DFT results

formula	case	method	remark	result
c-C5H6/RhAl(110) (Al/Rh-terminated)	-	detailed balance with unit sticking on rev-vdW-DF2	this method missed its lab check on binding energies	log10 of the desorption rate constant in s⁻¹ (200 °C) 0.9; log10 of the desorption rate constant in s⁻¹ (300 °C) 3.9; log10 of the desorption rate constant in s⁻¹ (400 °C) 6.0
clean C54-TiSi2(001)	surface Ti atom (bonded to 7 Si, and to O of the adsorbate; level with the adsorbate-free surface's top heavy atom; one of 2 alike) beside reacted H2O2 (split into OH (on Ti) and OH (on Si and Ti)), coverage = 0.64/nm2	r2SCAN ΔSCF on r2SCAN+rVV10 geometries	its lab check passed, but had no case like this; the thin slab distorts; the surface is metastable, as it has a lower form; other products may be lower	core-level Ti 2p3/2 binding-energy shift (relative to the substrate's own line) 0.70 eV; initial-state part of the Ti 2p3/2 shift (relative to the substrate's own line) 1.11 eV; final-state (screening) part of the Ti 2p3/2 shift (relative to the substrate's own line) -0.41 eV